At the r2SCAN meta-GGA level, the vacancy–silicon complex (v_N–Si_N) in β-Si₃N₄ (at N sites with 3 Si neighbors (average 1.73 Å) and 3 Si neighbors (average 1.74 Å), spin moment 1 μB in the +1 charge state and 0 μB in the 0 charge state, with the 0 charge state in a metastable structure) (remark: such values missed their lab check) shows a lattice relaxation energy in charge state +1, starting from the relaxed structure of charge state 0 of 0.87 eV, a Huang–Rhys factor in charge state +1, starting from the geometry of charge state 0 of 15, a 1D effective phonon energy ħΩ, charge +1, +1/0 CCD of 49 meV, a lattice relaxation energy in charge state 0, starting from the relaxed structure of charge state +1 of 0.92 eV, a Huang–Rhys factor in charge state 0, starting from the geometry of charge state +1 of 15 and a 1D effective phonon energy ħΩ, charge 0, +1/0 CCD of 53 meV. At the HSE06 hybrid DFT level, an arsenic atom occupying a silicon lattice site (As_Si) in low quartz (SiO₂) (total spin moment of 0 μB in the +1 charge state and 1 μB in the 0 charge state) (remark: one charge is never the lowest (negative U); such values missed their lab check) shows a lattice relaxation energy in charge state +1, starting from the relaxed structure of charge state 0 of 2.85 eV, a Huang–Rhys factor in charge state +1, starting from the geometry of charge state 0 of 85, a 1D effective phonon energy ħΩ, charge +1, +1/0 CCD of 31 meV, a lattice relaxation energy in charge state 0, starting from the relaxed structure of charge state +1 of 2.39 eV, a Huang–Rhys factor in charge state 0, starting from the geometry of charge state +1 of 62 and a 1D effective phonon energy ħΩ, charge 0, +1/0 CCD of 35 meV. According to r2SCAN meta-GGA, Co on Si's site in 4H-SiC (P63mc) (on the hexagonal site of Si, net spin 1 μB at charge 0 and 2 μB at charge -1, in a metastable form at charge -1) (remark: such values missed their lab check) has a lattice relaxation energy in charge state 0, starting from the relaxed structure of charge state -1 of 0.32 eV, a Huang–Rhys factor in charge state 0, starting from the geometry of charge state -1 of 5.2, a 1D effective phonon energy ħΩ, charge 0, 0/-1 CCD of 52 meV, a lattice relaxation energy in charge state -1, starting from the relaxed structure of charge state 0 of 0.34 eV, a Huang–Rhys factor in charge state -1, starting from the geometry of charge state 0 of 5.3 and a 1D effective phonon energy ħΩ, charge -1, 0/-1 CCD of 56 meV. According to r2SCAN meta-GGA, Se on O's site in InGaZnO4 (P2/m) (with its cations ordered, on the O site with 2 Ga + 2 Zn neighbours at a mean 2.03 Å, net spin 0 μB at charge +2 and 1 μB at charge +1) (remark: one charge is never the lowest (negative U); from an extrapolated curve; such values missed their lab check) has a lattice relaxation energy in charge state +2, starting from the relaxed structure of charge state +1 of 1.07 eV and a lattice relaxation energy in charge state +1, starting from the relaxed structure of charge state +2 of 2.40 eV.